[r²SCAN+rVV10] TiAl(101) [P4/mmm]/GaPO4(0001) [P3121]: shortest distance across = 1.97 Å, interface dipole = -1.00 eV
[r²SCAN+rVV10] TaB2(10-12) [P6/mmm]/KZnF3(100) [Pm-3m]: shortest distance across = 2.02 Å, interface dipole = -0.883 eV